Compound & Symmetry & Method & Density of electronic states g(E) within roughly 0.4 eV on either side of the Fermi level [states/eV per atom] & Spin polarization near the Fermi level [%] & Maximum atom-resolved spin moment [μ_B] \\
\hline
Zr$_{3}$CrSe$_{8}$ & #164 & r2SCAN+rVV10 & 0.340 & 33.79 & 3.011 \\